Calculated properties

| compound | symmetry | case | theory | remark | result |
|---|---|---|---|---|---|
| CuCaO2 | #123 | Sn_Cu, 1 out of 8 | DFT-LDA | doubtful: it includes the strain energy of another functional's geometry | energy of substitution -0.26 eV |
| TaBiBa2O6 | #148 | Ag_Bi, 1 out of 4 | r2SCAN meta-GGA | - | energy of substitution 3.11 eV |
| WTa3S7Se | #8 | Br_S (site 2 of 7), 1 out of 21 | r²SCAN+D3(BJ) | - | energy of substitution -0.14 eV |
| V2Nb3HfN6 | #156 | Vac_N^{×} (site 1 of 6), 48-atom supercell | DFT (PBEsol) | - | N(E) within ~0.4 eV of EF 0.393 states/eV per atom |
| NbReS4 | P-1 | sheet, 1 layer | rVV10 | - | ΔEf -0.79 eV/atom |
| Pd2NiSb6 | P-31m | - | r2SCAN meta-GGA | - | cell volume per atom 23.2 Å^3/atom |
| L10 CuAu | - | Mn_Cu, 1 out of 16 | mBEEF | doubtful: it includes the strain energy of another functional's geometry | energy of substitution -0.49 eV |
| Cu4Co3 | #160 | - | MACE-MPA-0 (machine-learned potential) | - | elastic constant C44 52.60 GPa; ν_VRH 0.311; longitudinal sound velocity vl (polycrystalline) 5.210 km/s; speed of sound (shear waves, polycrystal) 2.727 km/s; ΘD (elastic) 402.3 K |